Simulation summary

crystal  system  method  remark  O K-edge absorption threshold (taken at a cross-section of 0.25 Mb) [eV]  O K-edge XAS centroid (528–548 eV) [eV]  O K-edge XAS peak position (1st of 3 peaks) [eV]  position of the 2nd of 3 oxygen K-edge absorption peaks [eV]  O K-edge XANES peak position (peak 3 of 3) [eV]
InGaZnO$_4$ (amorphous, low density, 5.53 g/cm³)  O atom (neighbours Ga at 1.85 Å (which has 4 O), Zn at 1.87 Å (3 O), Zn at 1.97 Å (4 O)), quenched sample no. 3, free of defects, convolved with a 1 eV broadening function, energies calibrated on the observed peak of ZnO  r²SCAN with a full core hole  such values missed their lab check; a learned potential made the glass  532.16  538.66  534.5  538.3  542.7